According to rev-vdW-DF2, the reaction Ti(cyclo[CCHCHCHCH])Cl3* → TiCl3* + cyclo[CCHCHCHCH]* on Si-terminated C54-TiSi2(111) (remark: this method puts whole depositions too far uphill; the surface itself rearranges) has a reaction energy (each species adsorbed separately) of 0.33 eV.

According to RPBE//rev-vdW-DF2, the dissociation of adsorbed CHCOH into adsorbed CCOH and H on Ir(211) (remark: not checked against measurements) has a reaction energy (each species adsorbed separately) of -0.27 eV.